DFT results

Task: estimate the transition-state theory on optB88-vdW//r2SCAN+rVV10 result for tricarbonyl(2,3-dimethylbutadiene)ruthenium adsorbed on a full inhibitor layer of (dimethylamino)trimethylsilane (bound by SiMe3(NMe2) + H* → SiC3H9* + C2H7N; 0.7 per nm²) on methylated amorphous SiO2 (a model of SiOCH), with 2.8 Si-CH3 and 1.4 OH per nm² (1.45 nm² cell, gas at 10 Pa) (remark: not checked against measurements; one patch of a glass that a learned potential made; the slab may have a lower form; with estimated vibrations).
Answer: log10(θ) at adsorption-desorption equilibrium for the intact molecule, 250 °C, reactions ignored -7.8